First-principles data

## galena (PbS), Li_i defect
HSE06 hybrid DFT results
d_min(Li–S), q = +1: 2.46 Å